## InGaZnO₄ (amorphous, low density, 5.24 g/cm³), O atom (bonded to 1 In, 1 Ga and 1 Zn; 2.82 Å from the defect) at an O vacancy holding one H (charge -1; as H on metal; the missing O was bonded to 2 Ga and 1 Zn; nearest metals Ga at 1.8 Å, Ga at 1.9 Å, Zn at 2.4 Å, Zn at 3.1 Å and Zn at 3.3 Å)
LAK on r²SCAN geometries results
remark: such values missed their lab check; a learned potential made the glass; metals trap two of the electrons, and in HSE06 such forms are almost never as stable as charge +1; the sign means little, as η is near 1
C_Q (e²qQ/h) of ¹⁷O: -4.77 MHz